We ran PBEsol on the band of the Si-H stretch of SiH bonded to three Si (one mode per cell) at the reacting site before the step Si-H* + Hf(NEtMe)4 → Si-NEtMe* + HfH(NEtMe)3 on Si(100)-(2×1), with one H on each dimer atom (1.2 nm² cell) and found that its ⟨d⟩ of the stretching bonds is 1.506 Å.

We ran r2SCAN+rVV10 on the band of the O-H stretch of weakly hydrogen-bonded OH bonded to Si (one mode per cell) at the reacting site after the step O-H* + SiMe2(NMe2)2 → O-SiMe(NMe2)2* + CH4 on α-cristobalite SiO2(101) with 4.9 single silanols per nm² (1.6 nm² cell) (remark: the product may have lower forms) and found that its ⟨d⟩ of the stretching bonds is 0.966 Å, its Cartesian IFC between the bonded atoms in the bond direction is 48.0 eV/Å² and its H-bond contact distance between H and O is 2.38 Å.